Calculated properties

Zn(NH$_{2}$)F (Pna2$_{1}$); DFT (r2SCAN) (remark: without LO-TO splitting); maximum zone-center phonon frequency (no LO-TO splitting): 3501 1/cm